First-principles data

DFT-PBEsol predicts that a MgLa$_{2}$(100) slab (No. 63) (3.8 Å thick film) has a surface energy of 0.92 J/m2.
DFT-PBEsol predicts that Pd8InGa2 (Immm) has an elastic Debye temperature of 300.0 K.
rev-vdW-DF2 gives a free-standing 2D crystal of LuInI$_{6}$ (No. 5) (thickness 1 layer) an electron affinity of 4.84 eV.
DFT (r2SCAN) predicts that H$_{N}$ in epsilon-Mn$_{4}$N (1 of 7 replaced) has a lattice constant a of 3.982 Å, a mean distance from the doped site to its 6 nearest neighbours of 1.964 Å and a change in volume per atom of -0.271 %.
AM05 gives Cs4ZnCdSb2H2 (Pm) (remark: doubtful) a hole mass (harmonic mean over directions) of 0.416 m_e.
hybrid DFT (HSE06) gives a Nb$_{4}$AgSnC$_{2}$(11-20) slab (No. 187) (7.9 Å thick film) a density of states within about 0.2 eV of the Fermi level of 0.401 states/eV per atom.
hybrid DFT (HSE06) predicts that CdZrF$_{6}$ (No. 225) has a calculated widest gap near the Fermi level of 8.200 eV and a calculated gap between filled and empty levels of 8.200 eV.
DFT (r2SCAN) predicts that a neutral Sr vacancy in SrCu4As2 (P42/mnm) (28-atom cell) has a density of states within about 0.4 eV of the Fermi level of 0.291 states/eV per atom.
N12-SX gives a BaMgAsF(100) slab (No. 129) (13.1 Å thick film) (remark: doubtful: it includes the strain energy of another functional's geometry) a surface energy of 0.79 J/m2.
PBEsol+D3(BJ) gives Pb substituting for In in InAsO4 (Cmcm) (1 in 8) (remark: doubtful: it includes the strain energy of another functional's geometry) a substitution energy of 2.29 eV.
MACE-MPA-0 (machine-learned potential) gives Ca$_{2}$ZnCdAs$_{2}$ (No. 10) a shear modulus (Hill average) of 18.90 GPa, a Young's modulus (Hill average) of 49.68 GPa, a highest zone-centre vibration of the computed cell of 192.2 cm⁻¹, a Poisson's ratio (Hill average) of 0.314, a longitudinal speed of sound in a polycrystal of 3.924 km/s and a transverse speed of sound in a polycrystal of 2.042 km/s.
DFT (r2SCAN) gives a neutral Pt-on-Pd antisite (site 7 of 7) in PtPd14Bi (Amm2) (32-atom cell) a mean outward shift of the defect site's first shell of neighbours of -0.002 Å and a largest shift of a host atom of 0.036 Å.
vdW-DF3-opt1 gives a BiF$_{2}$Cl(001) slab (No. 63) (3.6 Å thick film) a calculated smallest direct gap of 3.271 eV.
vdW-DF3-opt1 predicts that Bi$_{Se}$ (next to 1 Sn and 2 Ta) in a sheet of TaSnSSe$_{3}$ (16.7% Bi substitution) has a density of states within about 0.4 eV of the Fermi level of 0.295 states/eV per atom.
DFT-PBEsol gives Cr$_{2}$Sn$_{3}$Si (No. 5) (remark: not the ground state) a volume of 18.1 Å³/atom.
SCAN+rVV10 gives neutral V$_{Zn}$ in Zn$_{3}$InAlSe$_{6}$ (No. 146) (33-atom supercell, referenced to the pure elements) (remark: doubtful: it includes the strain energy of another functional's geometry) a formation energy of 2.51 eV.
PBEsol+DMFT predicts that NbW2Al (Immm) has a largest lasting moment of a d shell in the paramagnet of 0.062 μB, a largest instantaneous moment of a d shell of 1.618 μB and a mass enhancement of the quasiparticles of 1.005.
hybrid DFT (HSE06) predicts that a HfTi$_{2}$CrC$_{4}$(010) slab (No. 12) (7.7 Å thick film) (remark: doubtful: it includes the strain energy of another functional's geometry) has a surface energy of 3.33 J/m2.
DFT (r2SCAN) predicts that a neutral Sb vacancy (site 2 of 4) in In5Al2Sb7 (Imm2) (28-atom cell) has a mean outward shift of the defect site's first shell of neighbours of -0.343 Å and a largest shift of a host atom of 0.675 Å.
HISS predicts that Ti substituting for Cr in CrGaSe3 (Cc) (1 in 6) (remark: doubtful) has a calculated widest gap near the Fermi level of 1.522 eV.
DFT (r2SCAN) predicts that neutral Au$_{Al}$ in MnAu$_{2}$Al (No. 194) (simulation box of 32 atoms) has a mean outward shift of the defect site's first shell of neighbours of 0.117 Å and a largest shift of a host atom of 0.117 Å.
hybrid DFT (HSE06) predicts that Hf$_{2}$PtNiSi$_{2}$ (No. 160) has a calculated band gap of 1.19 eV.
MN15-L gives neutral V$_{Pd}$ (12-fold site) in ScPd$_{5}$Sb (No. 123) (simulation box of 28 atoms) a density of states within about 0.4 eV of the Fermi level of 0.260 states/eV per atom.
hybrid DFT (HSE06) gives a RuNbO$_{4}$(110) slab (No. 109) (9.6 Å thick film) (remark: doubtful) an electron affinity of 6.20 eV.
DFT (LDA) gives a Sc$_{4}$GeTe$_{4}$(110) slab (No. 12) (11.3 Å thick film) a calculated band gap of 0.21 eV.
DFT-PBEsol predicts that W$_{Nb}$ in Nb$_{4}$BSi (No. 124) (1 of 16 replaced) (remark: doubtful: the cells may differ in a second way, such as a distortion that only some of them made, so their differences needn't come from the stated change) has a density of states within about 0.4 eV of the Fermi level of 0.496 states/eV per atom.
r2SCAN+rVV10 predicts that Ag$_{Ir}$ in NbIr (No. 123) (1 of 16 replaced) has a substitution energy of 1.63 eV.
hybrid DFT (HSE06) predicts that In$_{4}$Ga$_{3}$P$_{6}$As (No. 160) has a calculated widest gap near the Fermi level of 1.048 eV and a calculated gap between filled and empty levels of 1.048 eV.
r2SCAN+rVV10 predicts that low quartz (SiO$_{2}$) (remark: doubtful: it includes the strain energy of another functional's geometry) has a formation energy of -3.09 eV/atom. When SiO2 (P3221) is measured, the formation enthalpy is -910.94 kJ/mol (alpha quartz).
DFT-PBEsol predicts that Mg$_{4}$Pd$_{3}$Au (No. 166) has a formation energy of -0.67 eV/atom.
DFT (LDA) gives vanadium replacing Nb in a sheet of NbOBr$_{2}$ (1 of 8 replaced) an ionization potential of 5.62 eV.
DFT-PBEsol gives an Ir$_{3}$RhCo$_{4}$(11-20) slab (No. 160) (6.6 Å thick film) a density of states within about 0.2 eV of the Fermi level of 1.325 states/eV per atom, a spin polarisation near the Fermi level of -26.18 % and a largest spin moment on one atom of 1.886 μB.